Calculated properties

Task: estimate the r²SCAN result for CuAuInAlTe<sub>4</sub> [I-4] (-1.6% biaxial strain in the (110) plane).
Answer: calculated band gap 0.27 eV

Q: What does GLLB-SC give for ZrAl$_4$GeS$_{10}$ [No. 38] (-0.5% (100) biaxial strain)?
A: The calculated band gap is 1.42 eV.

Q: What does r²SCAN give for LiGaSe2 [I-42d] (on the lattice of LiAlSe2)?
A: The electron effective mass is 0.28 m_e.

Task: estimate the r²SCAN result for V<sub>2</sub>PdCuS<sub>4</sub> [P312].
Answer: volume 15.9 Å³/atom

Q: What does TM give for Ag3Sn2Sb [P4/mmm]?
A: The density of states within about 0.2 eV of the Fermi level is 0.382 states/eV per atom.

Q: What does LDA give for NaAlS<sub>2</sub> [R3m] (remark: without LO-TO splitting)?
A: The highest zone-center phonon is 449 cm-1.

Q: What does r²SCAN give for Be<sub>8</sub>CoIrAl<sub>2</sub> [P-4m2] (-0.5% uniaxial strain along [100])?
A: The hole mass (harmonic mean over directions) is 0.296 m_e, the energy relative to the unstrained cell is 0.303 meV/atom and the uniaxial stress, positive in tension is -2.038 GPa.

Q: What does r²SCAN give for Ba2IrCuAl4 [Amm2]?
A: The density of states within about 0.2 eV of the Fermi level is 0.498 states/eV per atom.

Task: estimate the LDA result for Zn4AtI7 [Cm].
Answer: formation energy -0.81 eV/atom

Q: What does HSE06 give for Sc<sub>2</sub>CoAlGe [C2/m]?
A: The volume is 17.2 Å³/atom.

Q: What does PBEsol give for LiGa<sub>3</sub> [Cmmm] (on the lattice of ZnGa3)?
A: The mean distance to the nearest neighbour is 2.816 Å and the mean distance from the Li site to its 12 nearest neighbours is 2.880 Å.

Q: What does r²SCAN give for LaPt<sub>2</sub>Ga<sub>2</sub> [P4/nmm]?
A: The formation energy is -1.08 eV/atom.